r2SCAN+rVV10 predicts that monoclinic Pd₃InAs₃ [Cm] has a volume of 18.1 Å³/atom.
r2SCAN meta-GGA gives TaCrRu2 [Fm-3m] a largest atomic moment of 2.92 μB, a magnetisation of 0.00 T, a size of the spin polarisation at Fermi level of 0.00 % and a lead of parallel spins over the best other order of -32 meV per magnetic atom.
r2SCAN meta-GGA predicts that Na3Sr5Nb4V4O24 [C2] has a largest atomic moment of 0.89 μB, a magnetisation of 0.12 T, a size of the spin polarisation at Fermi level of 100 % and a lead of parallel spins over the best other order of 9 meV per magnetic atom.
r2SCAN meta-GGA gives trigonal LaAu₃C₃ [P3̄m1] a volume of 17.4 Å³/atom.
r2SCAN meta-GGA predicts that monoclinic Cs₅Ca₁₀Br₂Cl₂F₂₁ [C2/m] has a magnetic moment of 0.00 μB/atom.
r2SCAN meta-GGA predicts that orthorhombic Th₄FeCoC₄H₂ [Pmmm] has a magnetic moment of 0.00 μB/atom.
r2SCAN meta-GGA predicts that trigonal MgNb₂O₄ [P3̄1m] has a formation energy of -2.73 eV/atom.
r2SCAN+rVV10 gives ZrW2O7 [P21] a magnetic moment of 0.00 μB/atom.
r2SCAN+rVV10 predicts that rhombohedral CuTi₂SbO₆ [R3] has a magnetic moment of 0.00 μB/atom.
r2SCAN+U predicts that triclinic Cu₂Au₂TiO₄ [P1̄] (remark: the magnetic order is undecided) has a largest atomic moment of 0.57 μB, a magnetisation of 0.04 T, a size of the spin polarisation at Fermi level of 25 % and a lead of parallel spins over the best other order of -28 meV per magnetic atom.
r2SCAN meta-GGA predicts that TaB [Cmcm] (no spin) has a density of 14.18 g/cm³, a cohesive energy of 7.96 eV/atom and a states at Fermi level of 0.204 per eV per atom. Experimentally, TaB (CrB type, Cmcm) has a density of 14 g/cm³ (pycnometer).
r2SCAN+rVV10 predicts that P3O7 [Pnma] has a bulk modulus of 42 GPa.
r2SCAN meta-GGA gives cubic MnCoRhAs [F4̄3m] a magnetic moment of 1.49 μB/atom.
r2SCAN+rVV10 gives orthorhombic GaGeO₄(CO₂) [Pmmn] a theoretical least direct gap of 0.87 eV.
r2SCAN meta-GGA predicts that the (100) surface of Zr5C4Sb [Pmma] has a work function of 5.31 eV.
r2SCAN+rVV10 predicts that TiNb3Te6 [P6322] has a formation energy of -0.64 eV/atom.